Computed values

With r²SCAN and PBEsol+U, we obtain for ZrMnSr2S5 (Cmc21, orthorhombic) a high-frequency dielectric constant of 6.83, a lattice contribution to the permittivity ε_latt of 19.0, a refractive index (RI) of 2.61, an optical anisotropy Δn of 0.280, a sub-bandgap reflectance of 0.199 and an electronic polarizability volume of 33.1 Å³ per formula unit.
With r²SCAN, we obtain for Ba3AlHO4 (Pnma) a high-frequency dielectric constant of 3.68, a lattice contribution to the permittivity ε_latt of 11.8, a refractive index (RI) of 1.92, an optical anisotropy Δn of 0.026, a sub-bandgap reflectance of 0.099 and an electronic polarizability volume of 17.5 Å³ per formula unit.
Calculations on Ca2CN2F2 (P-3m1, trigonal) with r²SCAN yield a high-frequency dielectric constant of 2.64, a lattice contribution to the permittivity ε_latt of 4.50, a refractive index (RI) of 1.62, an optical anisotropy Δn of 0.194, a sub-bandgap reflectance of 0.057 and an electronic polarizability volume of 8.34 Å³ per formula unit.
Calculations on BeP2 (P41212, tetragonal) with HSE yield a high-frequency dielectric constant of 7.98, a refractive index (RI) of 2.83, an optical anisotropy Δn of 0.111, a sub-bandgap reflectance of 0.228 and an electronic polarizability volume of 8.22 Å³ per formula unit.
Calculations on TaAg3Se4 (P-43m, cubic) with HSE yield a high-frequency dielectric constant of 4.88, a refractive index (RI) of 2.21, an optical anisotropy Δn of 0.000, a sub-bandgap reflectance of 0.142 and an electronic polarizability volume of 31.3 Å³ per formula unit.
Calculations on AuPtTeO6 (C2/c, monoclinic) with r²SCAN and HSE06 yield a high-frequency dielectric constant of 6.20, a lattice contribution to the permittivity ε_latt of 4.08, a refractive index (RI) of 2.49, an optical anisotropy Δn of 0.279, a sub-bandgap reflectance of 0.182 and an electronic polarizability volume of 17.4 Å³ per formula unit.
With HSE, we obtain for Sr6TeSe2S3 (C2/m, monoclinic) a high-frequency dielectric constant of 4.58, a refractive index (RI) of 2.14, an optical anisotropy Δn of 0.011, a sub-bandgap reflectance of 0.132 and an electronic polarizability volume of 46.5 Å³ per formula unit.
Calculations on Ti2FeMnO6 (P1, triclinic) with HSE yield a high-frequency dielectric constant of 5.14, a refractive index (RI) of 2.27, an optical anisotropy Δn of 0.177, a sub-bandgap reflectance of 0.150 and an electronic polarizability volume of 14.9 Å³ per formula unit.
Calculations on V2OF7 (Cm, monoclinic) with HSE yield a high-frequency dielectric constant of 2.27, a refractive index (RI) of 1.51, an optical anisotropy Δn of 0.103, a sub-bandgap reflectance of 0.041 and an electronic polarizability volume of 10.0 Å³ per formula unit.
Calculations on Mg3Ag2F8 (C2/m, monoclinic) with HSE yield a high-frequency dielectric constant of 2.11, a refractive index (RI) of 1.45, an optical anisotropy Δn of 0.014, a sub-bandgap reflectance of 0.034 and an electronic polarizability volume of 11.3 Å³ per formula unit.
With HSE, we obtain for FeSb2F8 (P-1, triclinic) a high-frequency dielectric constant of 2.72, a refractive index (RI) of 1.65, an optical anisotropy Δn of 0.093, a sub-bandgap reflectance of 0.060 and an electronic polarizability volume of 13.8 Å³ per formula unit.
With r²SCAN, we obtain for RbBa2N15 (P2/c, monoclinic) a high-frequency dielectric constant of 2.95, a lattice contribution to the permittivity ε_latt of 4.94, a refractive index (RI) of 1.72, an optical anisotropy Δn of 0.119, a sub-bandgap reflectance of 0.070 and an electronic polarizability volume of 27.1 Å³ per formula unit.
Calculations on dmitryivanovite (Al2CaO4) with HSE yield a high-frequency dielectric constant of 2.72, a refractive index (RI) of 1.65, an optical anisotropy Δn of 0.026, a sub-bandgap reflectance of 0.060 and an electronic polarizability volume of 7.61 Å³ per formula unit. When it is measured, the refractive index is 1.643 (at 589 nm) and the size of the birefringence is 0.02 (single crystal, at 589 nm).
With HSE, we obtain for MnYF7 (P21/c, monoclinic) a high-frequency dielectric constant of 2.51, a refractive index (RI) of 1.58, an optical anisotropy Δn of 0.010, a sub-bandgap reflectance of 0.051 and an electronic polarizability volume of 9.38 Å³ per formula unit.
Calculations on Cu2SrBaS2F2 (P4mm, tetragonal) with r²SCAN yield a high-frequency dielectric constant of 5.01, a lattice contribution to the permittivity ε_latt of 8.00, a refractive index (RI) of 2.24, an optical anisotropy Δn of 0.345, a sub-bandgap reflectance of 0.146 and an electronic polarizability volume of 19.5 Å³ per formula unit.
Calculations on Ag2V2O7 (C2/m) with HSE yield a high-frequency dielectric constant of 5.71, a refractive index (RI) of 2.39, an optical anisotropy Δn of 0.792, a sub-bandgap reflectance of 0.168 and an electronic polarizability volume of 23.6 Å³ per formula unit.
With HSE, we obtain for AgLaSrTe3 (Cmcm, orthorhombic) a high-frequency dielectric constant of 7.47, a refractive index (RI) of 2.73, an optical anisotropy Δn of 0.085, a sub-bandgap reflectance of 0.216 and an electronic polarizability volume of 32.0 Å³ per formula unit.
With r²SCAN and HSE06, we obtain for ScAgF5 (Immm, orthorhombic) (remark: has imaginary modes) a high-frequency dielectric constant of 2.47, a refractive index (RI) of 1.57, an optical anisotropy Δn of 0.151, a sub-bandgap reflectance of 0.050, an electronic polarizability volume of 8.41 Å³ per formula unit and a max. polar LO freq. of 685 cm-1.
Calculations on Pd3NiCaO8 (R-3m, rhombohedral) with r²SCAN+U and HSE06 yield a high-frequency dielectric constant of 5.44, a lattice contribution to the permittivity ε_latt of 3.58, a refractive index (RI) of 2.33, an optical anisotropy Δn of 0.900, a sub-bandgap reflectance of 0.160 and an electronic polarizability volume of 24.8 Å³ per formula unit.
With r²SCAN+rVV10 and HSE06, we obtain for CuC2S2O6F6 (P-1) a high-frequency dielectric constant of 2.29, a lattice contribution to the permittivity ε_latt of 1.29, a refractive index (RI) of 1.51, an optical anisotropy Δn of 0.064, a sub-bandgap reflectance of 0.042 and an electronic polarizability volume of 14.9 Å³ per formula unit.
With r²SCAN and HSE06, we obtain for Zr2Gd2O7 (C2/m, monoclinic) a high-frequency dielectric constant of 3.42, a lattice contribution to the permittivity ε_latt of 7.37, a refractive index (RI) of 1.85, an optical anisotropy Δn of 0.059, a sub-bandgap reflectance of 0.089 and an electronic polarizability volume of 19.7 Å³ per formula unit.
Calculations on MoInSrF6 (P-31c, trigonal) with HSE yield a high-frequency dielectric constant of 2.55, a refractive index (RI) of 1.60, an optical anisotropy Δn of 0.026, a sub-bandgap reflectance of 0.053 and an electronic polarizability volume of 13.6 Å³ per formula unit.
Calculations on CoLa4LiO8 (Cmmm, orthorhombic) with HSE yield a high-frequency dielectric constant of 4.65, a refractive index (RI) of 2.16, an optical anisotropy Δn of 0.026, a sub-bandgap reflectance of 0.134 and an electronic polarizability volume of 23.9 Å³ per formula unit.
With HSE, we obtain for columbite-type V2MgO6 a high-frequency dielectric constant of 5.10, a refractive index (RI) of 2.26, an optical anisotropy Δn of 0.208, a sub-bandgap reflectance of 0.149 and an electronic polarizability volume of 12.5 Å³ per formula unit.
With HSE, we obtain for Sn2Na3ClF6 (R-3c, rhombohedral) a high-frequency dielectric constant of 2.78, a refractive index (RI) of 1.67, an optical anisotropy Δn of 0.172, a sub-bandgap reflectance of 0.062 and an electronic polarizability volume of 18.0 Å³ per formula unit.
Calculations on Sn2Tb2O7 (Fd-3m, cubic) with r²SCAN yield a high-frequency dielectric constant of 4.05, a lattice contribution to the permittivity ε_latt of 14.1, a refractive index (RI) of 2.01, an optical anisotropy Δn of 0.000, a sub-bandgap reflectance of 0.113 and an electronic polarizability volume of 17.0 Å³ per formula unit.
With HSE, we obtain for PdPrKO3 (C2/m, monoclinic) a high-frequency dielectric constant of 4.38, a refractive index (RI) of 2.09, an optical anisotropy Δn of 0.329, a sub-bandgap reflectance of 0.125 and an electronic polarizability volume of 12.0 Å³ per formula unit.
With HSE, we obtain for ZnLa2BaS5 (I4/mcm, tetragonal) a high-frequency dielectric constant of 5.95, a refractive index (RI) of 2.44, an optical anisotropy Δn of 0.037, a sub-bandgap reflectance of 0.175 and an electronic polarizability volume of 32.6 Å³ per formula unit.
With r²SCAN, we obtain for AuNa3S2 (R-3c, rhombohedral) a high-frequency dielectric constant of 4.00, a lattice contribution to the permittivity ε_latt of 3.26, a refractive index (RI) of 2.00, an optical anisotropy Δn of 0.392, a sub-bandgap reflectance of 0.111 and an electronic polarizability volume of 16.6 Å³ per formula unit.
With HSE, we obtain for Ca2Se3O8 (P-1, triclinic) a high-frequency dielectric constant of 3.07, a refractive index (RI) of 1.75, an optical anisotropy Δn of 0.174, a sub-bandgap reflectance of 0.075 and an electronic polarizability volume of 19.1 Å³ per formula unit.
With r²SCAN, we obtain for CuBaSeF (P4/nmm, tetragonal) a high-frequency dielectric constant of 5.45, a lattice contribution to the permittivity ε_latt of 7.53, a refractive index (RI) of 2.34, an optical anisotropy Δn of 0.396, a sub-bandgap reflectance of 0.160 and an electronic polarizability volume of 11.7 Å³ per formula unit.
Calculations on LiY3Si2O8F2 (C2/c) with HSE yield a high-frequency dielectric constant of 2.99, a refractive index (RI) of 1.73, an optical anisotropy Δn of 0.033, a sub-bandgap reflectance of 0.072 and an electronic polarizability volume of 18.0 Å³ per formula unit.